Simulation summary

Compound & Symmetry & System & Method & Remark & Result \\
\hline
Ca6LaTe8 & I4/mmm & V_Ca^0 defect, 30-atom cell, from the pure elements & DFT-r2SCAN & - & ΔE_f 6.09 eV \\
In2PbMnCl6 & R-3 & - & DFT-PBEsol & - & largest single-site spin moment (m_max) 4.355 μ_B \\
Sc2Ni2Zn & Immm & (010) surface, 7.7 Å film & DFT-HSE06 & - & calculated E_gap 0.00 eV \\
Fe4Co3PtNi2 & P4mm & (110) surface plane, 4.0 Å film & DFT-r2SCAN & - & density of electronic states g(E) within roughly 0.2 eV on either side of the Fermi level 0.471 states/eV per atom; spin polarization P close to the Fermi level -43.81 %; largest single-site spin moment (m_max) 3.270 μ_B \\
zinc(II) oxide (ZnO) & F-43m & Ni_Zn defect, 1 in 27 & WC & doubtful: it includes the strain energy of another functional's geometry & substitution energy E_sub 2.43 eV \\
Nb4VC5 & C2/m & B_C defect (next to 4 Nb and 2 V), 1 in 15 & DFT-PBEsol & - & substitution energy E_sub 0.05 eV \\
SrBe2P2 & I4/mmm & (100) surface plane, 9.1 Å film & DFT (LDA) & doubtful: the gap is so narrow that the bands may be crossed or inverted & calculated direct gap E_g,dir 0.139 eV \\
Cs2SCl4Br2 & I4/mmm & - & TASK & - & hole conductivity effective mass (directional harmonic mean) 2.236 m_e \\
BiSO3F & P21/m & (010) surface, 3.5 Å film & DFT-PBEsol & - & electron affinity χ 4.15 eV \\
vanadium(V) oxide (V2O5) & P2_1/c & two-dimensional (2D) nanosheet, 1 layer & HSE06+D3(BJ) & - & CBM effective mass 0.79 m_e \\
Co4ZnGa3 & P4/mmm & neutral Zn vacancy, 32-atom cell, from the pure elements & DFT-r2SCAN & - & ΔE_f 2.50 eV \\
L12 AuCu3 & - & Pt_Au defect, 1 in 8 & DFT-PBEsol & - & density of electronic states g(E) within roughly 0.4 eV on either side of the Fermi level 0.279 states/eV per atom \\
Sc2Te3 & P21/m & (010) surface, 10.1 Å film & DFT-HSE06 & - & calculated E_gap 1.44 eV \\
fcc Fe & Fm-3m & Ag substituting for Fe, 1 in 27 & MS-PBEl & - & density of electronic states g(E) within roughly 0.4 eV on either side of the Fermi level 1.019 states/eV per atom; spin polarization P close to the Fermi level -67.28 %; total spin magnetic moment of the cell 71.57 μ_B; largest single-site spin moment (m_max) 2.773 μ_B \\
NiAg2Cu5 & Pmmm & C_i^0 defect, 32-atom cell, from the pure elements & DFT-r2SCAN & - & ΔE_f 1.20 eV \\
MgBeSi2As3P & P1 & - & DFT-r2SCAN & - & V/N 20.5 A^3/atom \\
MgSc2GeO6 & R3 & Y substituting for Sc (site 1 of 2), 1 in 14 & DFT-HSE06 & - & unit cell dimension a 5.181 Å; c 13.70 Å; mean distance between the dopant and its 6 nearest neighbours 2.247 Å; lattice volume change on a per-atom basis 0.412 % \\
Bi2Si3O9 & P6_3/m & Bi-site vanadium, 1 in 4 & DFT-PBEsol & - & substitution energy E_sub -0.37 eV \\
Pd5Si & Cmcm & Al_Si defect, 1 in 6 & MACE-MPA-0 (machine-learned potential) & - & substitution energy E_sub -0.31 eV \\
PbCdI4 & C2/m & sheet, 2 layers & r2SCAN+D3(BJ) & - & hole conductivity effective mass (directional harmonic mean) 0.825 m_e \\
TiSn3S4Te4 & Cm & - & DFT-r2SCAN & - & calculated energy separation between the highest filled and lowest empty states 0.000 eV \\
LiLa2MoO6 & P2_1/c & S_O defect (site 2 of 3), 1 in 24 & DFT-PBEsol & - & total spin magnetic moment of the cell 4 μ_B; largest single-site spin moment (m_max) 0.619 μ_B \\
ordered BaCaSnAs1.5P0.5 & Cm & - & DFT-HSE06 & - & heat of formation -0.95 eV per atom \\
ZrRhPdAl & I-4m2 & (100) surface plane, 4.1 Å film & SCAN+rVV10 & - & calculated E_gap 0.00 eV \\